formula; symmetry; case; theory; remark; formation enthalpy [eV]
Ca5Bi3O12; P-62m; neutral vacant Ca site (Va_Ca) (7-fold site), 40-atom cell, from the pure elements; DFT-LDA; doubtful: it includes the strain energy of another functional's geometry; 7.6
ordered TiTa0.5Nb0.5C; P3m1; neutral vacant C site (Va_C) (next to 3 Nb and 3 Ta), 48-atom cell, from the pure elements; hybrid DFT (HSE06); doubtful: it includes the strain energy of another functional's geometry; 2.9
ordered WS0.5Se1.5; Imm2; neutral vacant Se site (Va_Se) (site 3 of 3), 24-atom cell, from the pure elements; rev-vdW-DF2; doubtful: it includes the strain energy of another functional's geometry; 2.9
MnIrPtGa; I-4m2; neutral antisite Pt on the Ga sublattice (Pt_Ga), 32-atom cell, from the pure elements; DFT (PBEsol); -; 0.9